Calculated properties

## alpha-Fe$_{2}$O$_{3}$ (0001) surface, Fe termination above 3 O
r²SCAN+U results
E$_{SS}$ − E$_{V}$ (filled surface states): 0.23 eV
surface LUMO depth below the bulk conduction band minimum: 0.44 eV
isotropic surface stress f (tensile positive): -2.2 N/m

## Ti6PdSb in Pm-3, (110) surface, ending in PdSb over 2 Ti and, on the other side, ending in 2 Ti over 2 Ti and 2 Ti
r2SCAN results
mean surface energy γ: 1.93 J m-2
mean surface stress (f$_{xx}$ + f$_{yy}$)/2 (tension positive): 1.7 N/m

## SNAS (Sr$_{3}$Al$_{3}$NbSi$_{2}$O$_{14}$), (10$\bar{1}$0)-oriented surface, O termination above Sr, from the bulk band edges
r2SCAN results
valence band maximum below the vacuum level: 7.1 eV

## CrWF$_{6}$ (01$\bar{1}$2) surface in R$\bar{3}$, No. 148, F termination above 2 F, from the bulk band edges
r²SCAN+U results
conduction band minimum below the vacuum level: 4.1 eV

## BeZnSi2As4 in I-4, Li on Zn's site, in the growth that favours it most
r²SCAN with HSE06 band edges results
defect formation energy ΔH$_{D}$,q (q = 0, E$_{F}$ = E$_{V}$): 1.14 eV
defect formation energy ΔH$_{D}$,q (q = -1, E$_{F}$ = E$_{V}$): 1.19 eV

## Ba$_{3}$P$_{2}$Se$_{8}$ in P2$_{1}$/c, No. 14, Se-site N, site 4e at 0.12 0.55 0.15
HSE06 results
remark: further charges may be stable
trap level E$_{t}$ − E$_{v}$ (0/−): 0.53 eV
trap depth E$_{c}$ − E$_{t}$ (0/−): 1.50 eV

## 2H-MoS$_{2}$ in P6$_{3}$/mmc, No. 194, sulfur divacancy
r2SCAN results
minimum computed energy of the pair at 4.44 Å relative to the pair at its shortest separation (total charge 0): 0.13 eV
minimum computed energy of the pair at 4.77 Å relative to the pair at its shortest separation (total charge 0): 0.08 eV

## Ga8As7P in F-43m, (100) surface, ending in half a plane of Ga over 4 As, from the bulk band edges
HSE06 results
conduction band minimum below the vacuum level: 3.5 eV

## NaHF$_{2}$ (001) surface in Pnnm, No. 58, NaHF$_{2}$ termination above NaHF$_{2}$, from the bulk band edges
HSE06 results
valence band maximum below the vacuum level: 9.8 eV

## InGaZnO$_{4}$ in P2/m, No. 10, pair made of In-site W and In-site Sn, an ordered alloy
HSE06 results
remark: Sn_In–W_In(+4) may not be converged; W_In(+3) may not be converged
pairing energy (positive = bound) for Sn$_{\mathrm{In}}^{+}$ + W$_{\mathrm{In}}^{3+}$ ⇌ (Sn$_{\mathrm{In}}$-W$_{\mathrm{In}}$)$^{4+}$: -0.88 eV

## Bi2W2O9 in Pbcn, interstitial W
r²SCAN with HSE06 band edges results
remark: further charges may be stable
N$_{unpaired}$ (q = 0): 0.00

## stannite Cu2ZnGeS4 in I-42m, Al on Ge's site, in the growth that favours it most
r²SCAN with HSE06 band edges results
formation energy (E$_{F}$ = E$_{g}$/2): 0.22 eV

## beta-Ga$_{2}$O$_{3}$, pair made of O-site S and Ga-site Hf
PBE0 results
pairing energy (positive = bound) for Hf$_{\mathrm{Ga}}^{+}$ + S$_{\mathrm{O}}^{2+}$ ⇌ (Hf$_{\mathrm{Ga}}$-S$_{\mathrm{O}}$)$^{3+}$: -1.07 eV
pairing energy (positive = bound) for Hf$_{\mathrm{Ga}}^{+}$ + S$_{\mathrm{O}}^{0}$ ⇌ (Hf$_{\mathrm{Ga}}$-S$_{\mathrm{O}}$)$^{+}$: -0.56 eV

## anatase TiO2 in I41/amd, N on O's site next to N on O's site
r2SCAN results
remark: a level of N_O–N_O may be missing
minimum computed energy of the pair at 3.73 Å relative to the pair at its shortest separation (total charge -2): -0.05 eV
minimum computed energy of the pair at 3.78 Å relative to the pair at its shortest separation (total charge -2): -0.05 eV
minimum computed energy of the pair at 3.97 Å relative to the pair at its shortest separation (total charge -2): 0.13 eV
minimum computed energy of the pair at 4.51 Å relative to the pair at its shortest separation (total charge -2): -0.05 eV

## Sc5Si3 in P63/mcm, (10-11) surface, ending in half a plane of Sc over Si
r2SCAN results
vertical relaxation of surface scandium (negative towards the centre of the slab): -0.27 Å

## Si$_{2}$(CN$_{2}$)N$_{2}$ in Aea2, No. 41, neutral Si monovacancy, Si-rich
r2SCAN results
change in total magnetic moment: 0.0 Bohr magnetons